{"compound": "Mg2SSe", "space_group": "I-42d", "method": "r2SCAN", "mean phonon frequency ⟨ω⟩ for Mg atoms [cm⁻¹]": 254, "mean phonon frequency ⟨ω⟩ for Se atoms [cm⁻¹]": 137, "mean phonon frequency ⟨ω⟩ for S atoms [cm⁻¹]": 235}
{"compound": "Cu2Ge3O8", "space_group": "C2/m", "method": "r2SCAN", "formation energy from the elements [eV per atom]": -1.42}
{"compound": "CuAlO(AsO4)", "space_group": "P21/c", "system": "at 300 K", "method": "r2SCAN", "median heat-carrier MFP [nm]": 76, "median vg (heat carriers) [km s⁻¹]": 2.7, "median τ of heat-carrying phonons [ps]": 21}
{"compound": "Mg3N2", "space_group": "P63/mmc", "system": "at 600 K", "method": "r2SCAN", "frequency at 50% cumulative lattice thermal conductivity [cm⁻¹]": 134, "frequency at 90% cumulative lattice thermal conductivity [cm⁻¹]": 374}